## monoclinic ZrO2 (P21/c), C on O's site, charge +1, spin 1/2, on the O site with 3 Zr at a mean 2.09 Å, about C1 symmetry, nucleus: Zr with 7 O at 2.04 to 2.31 Å, 3.22 Å from the atom with the most spin
HSE06 results
remark: this charge is never the stable one; the isotropic part is numerically unsure by about 3 MHz; the isotropic part lacks core polarization
zirconium-91 principal hyperfine coupling (smallest in magnitude): -10.2 MHz
intermediate-magnitude principal value of the ⁹¹Zr hyperfine tensor: -10.3 MHz
⁹¹Zr hyperfine interaction tensor eigenvalue of greatest magnitude: -15.2 MHz